Simulation summary

Calculations on thermal ALD Ir on Ir(211) (metal precursor Ir(MeCp)(COD), reactant gas N2H4) (doses: 10 Pa for 2 s then 100 Pa for 10 s, with 5 s purges, cod: 1,5-cyclooctadiene) with a mean-field microkinetic model on RPBE//rev-vdW-DF2 (worse than guessing on published processes) (remark: this model missed its lab check; every site acts as a step edge in the model; the precursor already loosens a ligand as it lands; the model has no sink for the precursor's carbon, so any that stays limits growth; no growth of Ir, with solid C favoured; that may be false, as this functional puts deposition too far uphill; not yet steady) yield a net Ir growth per cycle (200 °C) of 0.00 atoms/nm². Calculations on thermal atomic layer deposition of IrSi from sequential Ir(CH2CHCH2)(CO)3 and Si3H8 pulses on the silicon-terminated IrSi(011) surface (lattice parameters b < a < c) (doses: 10 Pa for 2 s then 100 Pa for 10 s, with 5 s purges) with a mean-field microkinetic model on optB88-vdW//rev-vdW-DF2 (worse than guessing on published processes) (remark: this model missed its lab check; growth from the precursor alone may be false; the model has no sink for the precursor's carbon, so any that stays limits growth; no growth of IrSi, with solid SiC favoured; that may be false, as this functional puts deposition too far uphill) yield a net Ir growth per cycle (100 °C) of 0.00 atoms/nm² and a net Si growth per cycle (100 °C) of 0.00 atoms/nm².